Computed values

According to LAK on r2SCAN geometries, an O atom (bonded to 3 In and 1 Zn; 2.94 Å from the defect) at an O vacancy holding two H (charge 0; as two H on metals; the missing O was bonded to 3 In and 1 Zn; nearest metals Zn at 1.9 Å, In at 2.2 Å, In at 2.2 Å, In at 2.3 Å and Ga at 3.1 Å) in InGaZnO4 (amorphous, quench rate = 3 K/ps) (remark: such values missed their lab check; a learned potential made the glass) has a quadrupole coupling C_Q of ¹⁷O of 1.96 MHz.